Simulation summary

At the PBEsol level, a two-dimensional structure of ZnSn3O4 (remark: doubtful) shows an EA of 2.42 eV.
Experimentally, Ga2O3 (C2/m) has an electron affinity of 4 eV. At the rSCAN level, corundum-type Ga2O3(0001) (t_film = 6.8 Å) shows an EA of 4.07 eV.
According to HSE06@PBE, a two-dimensional structure of BiSbSe2Te (R3m) (2-layer slab) has an EA of 4.57 eV.
According to r2SCAN, the (010) surface of Sb4S3Te3 (C2/m) (8.2 Å film) has an EA of 4.01 eV.